formula & space group & system & method & result \\
\hline
ordered MoTe1.75Se0.25 & Cm & under biaxial strain of -3.6% in the (100) plane & rev-vdW-DF2 & theoretical band gap 0.48 eV \\
ordered Cs1.5Na1.5P & P3m1 & - & HSE06 & volume 38.6 Å³ per atom \\
LuS2 & P21/c & - & r²SCAN-L & energy of formation -1.82 eV per atom \\
CoPtPd2Si5 & P3m1 & -3% uniaxial strain along [0001] & rev-vdW-DF2 & density of states within about 0.2 eV of the Fermi level 0.416 states/eV per atom \\
Ag2SnGeTe4 & Fmm2 & - & vdW-DF2 & energy of formation -0.06 eV per atom \\
SrP6 & Fddd & under 1 GPa & GGA-PBEsol & volume 19.3 Å³ per atom \\
K2CP2 & I4/mmm & - & r²SCAN & density 1.333 g/cm³; mean distance to the nearest neighbour 2.302 Å; lattice constant a 6.453 Å; lattice constant c 9.101 Å; mean distance from the P site to its first shell of neighbours 1.646 Å \\
CrC & I41/amd & using the CrB cell parameters & TASK & theoretical band gap 0.00 eV \\
Zr2Si & P4/nmm & - & LDA (VWN) & density of states within about 0.2 eV of the Fermi level 0.647 states/eV per atom \\
Cd2HgSSe2 & P-3m1 & - & GGA-PBEsol & density of states within about 0.2 eV of the Fermi level 0.380 states/eV per atom \\
GaAlN2 & Cm & -2.4% biaxial strain in the (001) plane & GLLB-SC & mean electron mass 0.28 electron masses \\
Ag4Cd2SiGeS8 & Pm & -2% biaxial strain in the (001) plane & GGA-PBEsol & volume 21.5 Å³ per atom \\